Calculations on In3Al3P4As2 (space group P3m1) (+3% biaxial strain in the (0001) plane) with PBEsol+D3 yield a harmonic average of the effective mass of holes over crystal directions of 0.194 m0. Calculations on α-Bi2SeO5 (space group Aem2) (+4.5% biaxial strain in the (010) plane, other dimensions held) with rVV10 yield a theoretical band-gap energy of 2.76 eV. With PET-OMat-S (machine-learned potential), we obtain for AuPd2In2 (space group I4mm) (remark: without LO-TO splitting) a highest phonon wavenumber at q = 0 (without LO–TO splitting) of 188 cm⁻¹. Calculations on half-Heusler MgPtSn with MACE-MPA-0 (machine-learned potential) yield a formation enthalpy of -0.68 eV per atom. Calculations on La2RhIn4Ge2 (space group I4/mmm) (on the lattice of La2RhAl4Ge2) with DFT-r2SCAN yield an average distance from each atom to its closest neighbor of 2.741 Å and an In-site bond length averaged over the 11 nearest neighbours of 2.955 Å. With SevenNet-0+D3(BJ) (machine-learned potential), we obtain for Li5HCl4 (space group I4/mmm) (-1% uniaxial strain along [110]) a cell volume per atom of 14.8 Å³ per atom. With SCAN, we obtain for Ge4SPoTe2 (space group Fmm2) (+2.4% biaxial strain in the (001) plane, other dimensions held) a theoretical smallest direct gap of 0.355 eV. With DFT-r2SCAN, we obtain for W2Co3Ni3 (space group R32) (+2.25% biaxial strain in the (0001) plane, other dimensions held) (remark: doubtful) a ΔE vs. the undeformed cell of 22.01 meV per atom. With PET-OMat-S (machine-learned potential), we obtain for LiAgHgSnS3Te (space group Cc) an arithmetic mean of the Voigt and Reuss shear moduli of 11.97 GPa, a Young's modulus E in the Hill approximation of 31.76 GPa, a highest Γ-point phonon frequency of the simulation cell of 398.7 cm⁻¹, a total-energy difference E − E(ordered P1) of 54.32 meV per atom, a Poisson's ratio (Voigt–Reuss–Hill average) of 0.327 and a longitudinal wave speed cL in a polycrystal of 3.016 km/s. With PET-OMat-S (machine-learned potential), we obtain for Ga6InP6Sb (space group R3m) a lowest optical phonon frequency at Γ (imaginary shown as negative) of 34.91 cm⁻¹. Calculations on SnSiO3 (space group Cmcm) with MGGAC yield a lowest photon energy hν with α ≥ 10 μm⁻¹ of 0.850 eV, a reflectivity at 589 nm of 6.209 %, a real refractive index (589 nm) of 1.214, an optical extinction coefficient at a wavelength of 589 nm of 0.525, a real refractive index (193 nm) of 1.954 and an optical extinction coefficient at a wavelength of 193 nm of 0.910. With optB86b-vdW, we obtain for Nb2VPt (space group P4_2/mmc) (spins ferromagnetic) (remark: doubtful: it includes the strain energy of another functional's geometry) a formation enthalpy of -0.33 eV per atom.